We ran r2SCAN on the (102) surface of CdBeSe2 (#122) and found that its IP is 6.1 eV.
We ran r2SCAN on the (10-14) surface of calcite-type GaBO3 (R-3c) and found that its IP is 7.8 eV.
When the (010) surface of TiO2-OI (#61) is calculated with r2SCAN, the IP is 8.8 eV. Experimentally, TiO2 (phase not stated) has an ionisation energy of 7.3 eV.
We ran r2SCAN on the (001) surface of CaO2 (#139) and found that its IP is 5.6 eV.
When the (211) surface of Gd2Mn2O7 (Fd-3m) is calculated with r2SCAN, the IP is 5.0 eV.
We ran LDA on the (100) surface of FeSe2 (#205) (ISPIN = 1) and found that its IP is 5.0 eV.
When the (010) surface of Be3SiAs2Se2 (#26) is calculated with r2SCAN, the IP is 5.4 eV.
We ran r2SCAN+rVV10 on the (100) surface of Na3BiSe3 (P213) and found that its IP is 5.0 eV.
We ran r2SCAN+rVV10 on the (100) surface of LiGaGeSe4 (#82) and found that its IP is 5.9 eV.
We ran r2SCAN on the (10-14) surface of AlCr(BO3)2 (#148) and found that its IP is 6.8 eV.
When the (001) surface of PF3 (#62) is calculated with r2SCAN+rVV10, the IP is 7.7 eV.
When the (101) surface of RbBa2HfO4F (I4/mcm) is calculated with r2SCAN, the IP is 5.1 eV.
When the (112) surface of Rb2Zn2As2Br (#139) is calculated with r2SCAN, the IP is 3.6 eV.
When the (100) surface of Cu3Nb7O19 (#5) is calculated with r2SCAN+U, the IP is 6.4 eV.
We ran r2SCAN+rVV10 on the (110) surface of CsNaPdP2 (#63) and found that its IP is 2.1 eV.
When the (110) surface of cubic InN is calculated with r2SCAN, the IP is 5.3 eV.
When the (11-20) surface of NOF3 (#160) is calculated with r2SCAN+rVV10, the IP is 10.1 eV.
When the (0001) surface of Cu2VTe2 (#164) is calculated with r2SCAN+rVV10, the IP is 4.4 eV.
We ran r2SCAN on the (11-20) surface of Mg2Mo3O8 (P63mc) and found that its IP is 5.8 eV.
We ran r2SCAN+rVV10 on the (100) surface of Ag2AuTaTe4 (#111) and found that its IP is 4.3 eV.
We ran r2SCAN+rVV10 on the (10-11) surface of Rh2Sn3S3 (R-3) and found that its IP is 4.7 eV.
We ran r2SCAN+D4 on the (010) surface of stibioclaudetite (SbAsO3) and found that its IP is 6.1 eV.
We ran r2SCAN on the (10-10) surface of Na3Li3ZnO4 (P63mc) and found that its IP is 3.4 eV.
We ran r2SCAN on the (110) surface of ZnCoRhO4 (#74) (ISPIN = 1) and found that its IP is 5.0 eV.
We ran r2SCAN+rVV10 on the (010) surface of HfSnS3 (#36) and found that its IP is 5.3 eV.
We ran r2SCAN on the (110) surface of HgGa2SiP4 (#31) and found that its IP is 5.5 eV.
We ran r2SCAN on the (10-14) surface of SrGe(BO3)2 (R-3) and found that its IP is 6.6 eV.
We ran r2SCAN on the (010) surface of CsFeAl2F9 (C2/c) and found that its IP is 3.6 eV.
When the (001) surface of K2Ge2Se3 (#12) is calculated with r2SCAN+rVV10, the IP is 3.7 eV.
When the (001) surface of BaGd2O4 (#62) is calculated with r2SCAN, the IP is 4.6 eV.
When the (0001) surface of Al2CS (#164) is calculated with r2SCAN, the IP is 5.8 eV.
When the (100) surface of LaLu(BO3)2 (P-1) is calculated with r2SCAN, the IP is 6.1 eV.